DFT results

Cu4 Ga3 Sn1 Sr2 (space group P4̄m2, #115) by r2SCAN -> mean Bader basin volume (Sr) 18.6 Å³, mean Bader basin volume (Cu) 18.2 Å³, mean Bader basin volume (Ga) 20.1 Å³, mean Bader basin volume (Sn) 25.0 Å³
Ba3 Ce1 S6 Zr1 (space group R3̄c, #167) by r2SCAN+rVV10 -> mean Bader basin volume (Ba) 26.5 Å³, mean Bader basin volume (Ce) 22.2 Å³, mean Bader basin volume (Zr) 13.0 Å³, mean Bader basin volume (S) 30.5 Å³